Calculations on IrCuSn4 (I41/amd) with r²SCAN yield a states at Fermi level with spin-orbit coupling of 0.28 per eV per atom.

With r²SCAN, we obtain for ScTaNb2C4 (P2/m) a states at Fermi level with spin-orbit coupling of 0.29 per eV per atom and a cohesive energy with spin-orbit coupling of 7.59 eV/atom.

With r²SCAN, we obtain for TaIr2 (C2/m) a states at Fermi level with spin-orbit coupling of 0.62 per eV per atom and a cohesive energy with spin-orbit coupling of 7.43 eV/atom.

With r²SCAN, we obtain for Nb12Al3Sb (Pmmm) a states at Fermi level with spin-orbit coupling of 1.29 per eV per atom.

Calculations on Y5Ir2Sn (I4/mcm) with r²SCAN yield a states at Fermi level with spin-orbit coupling of 0.83 per eV per atom.

Calculations on Sc3AuZn (Cmcm) with r²SCAN yield a states at Fermi level with spin-orbit coupling of 0.55 per eV per atom.

With r²SCAN, we obtain for W6Mo3Cr (P21/m) a states at Fermi level with spin-orbit coupling of 0.44 per eV per atom.

With r²SCAN, we obtain for Sr2Pt3ZnGa4 (P-4m2) a states at Fermi level with spin-orbit coupling of 0.47 per eV per atom.